First-principles data

| Crystal | Symmetry | Method | Result |
|---|---|---|---|
| Rb3Tl2NpSe6 | C2/m | r2SCAN+rVV10 | mean Bader charge (Rb) 0.78 e; mean Bader charge (Tl) 0.76 e; mean Bader charge (Np) 1.92 e; mean Bader charge (Se) -0.96 e |
| C10H28Cl4P4Si | P-1 | r2SCAN+rVV10 | distance to the next valence band 0.05 eV |
| FrKSnO3 | C2/c | r2SCAN | hole mass (at 2° from c) 0.74 m_e; hole mass (at 2° from the normal to the bc plane) 26 m_e; hole mass (along b) 29 m_e |
| Mn5Al2SiB2 | P4/mbm | r2SCAN | electrons per atom (filled shells, Mn 3d) 6.0; band centre from the Fermi level (filled shells, Mn 3d) -2.54 eV; electrons per atom (filled shells, Al 3p) 2.2; band centre from the Fermi level (filled shells, Al 3p) -4.79 eV; electrons per atom (filled shells, Si 3p) 2.9; band centre from the Fermi level (filled shells, Si 3p) -4.76 eV |
| Bi6ZnP2O14F2 | C2/c | r2SCAN | volume 14.8 Å³/atom |
| Sr2Pt4InSn3 | P-4m2 | r2SCAN | wavelength (dip in reflectance) 650 nm; reflectance (dip in reflectance) 59 % |
| MnRuAs4 | P2/m | r2SCAN | elastic constant (C44) 57.3 GPa; elastic constant (C55) 106 GPa; elastic constant (C66) 108 GPa; elastic constant (C15) 3.7 GPa; elastic constant (C25) 1.9 GPa; elastic constant (C35) -2.8 GPa |
| La2ZnBi4 | P-4m2 | r2SCAN+rVV10 | resistivity times mean free path along worst axis 64.8 ×10⁻¹⁶ Ω m² |
| Li4Sc3GaS8 | R-3m | r2SCAN shifted to the HSE06 gap | refractive index at long wavelengths 2.53; electronic permittivity 6.42; refractive index at 589 nm 2.70; birefringence at long wavelengths 0.181; birefringence at 589 nm 0.231; onset of direct absorption at 1 per μm 1.77 eV |
| Sr2ZnP2 | Ibam | r2SCAN+rVV10 | shear modulus 31.4 GPa; Young's modulus 79.3 GPa; Poisson ratio 0.26; density 4.06 g/cm³; hydrostatic bulk modulus 56.0 GPa; universal anisotropy index 0.13 |
| CuSeF6 | P-1 | r2SCAN+U | calculated band gap 1.70 eV |
| ZrTi2Co | Pnma | r2SCAN | interband ε2 (3 eV) 20; interband ε2 (5 eV) 8.3 |